Computed values

a Ga dangling bond (backed by three N) with added F near the interface of Si3N4 on the polar faces of Al0.25Ga0.75N, 0.6 Å into the Al0.25Ga0.75N from interface 1, the metal face, (0001), of Al0.25Ga0.75N against Si3N4 | DFT-HSE06 (remark: one site in one model; the defect moves or rebonds away from this site; the site was built around H, so may be tight; a lower structure may be missing; the passivant also bonds to other atoms; not checked against measurements) | fluorine binding energy (> 0 if bound) relative to the interstitial 6.0 Å within Al0.25Ga0.75N, E_F at the CBM of Al0.25Ga0.75N: 1.86 eV